When (100) cleavage through a layer of substitutional Ga on Mo sites in molybdenum in Im-3m (2.52 Ga atoms/nm² (1 per 4 primitive surface cells), charge-neutral supercell, cleaved between atomic layers 1.58 Å apart) is calculated with PBEsol on rescaled r2SCAN geometries (remark: not checked against measurements; may be of another magnetic state), the change in the rigid work of separation per Ga atom (from the pure crystal's) is -1.97 eV, the peak traction (in rigid separation, estimated at r2SCAN's peak opening) is 39.4 GPa and the relative change in the peak traction (from the pure crystal's, estimated at r2SCAN's peak opening) is -6.6 %.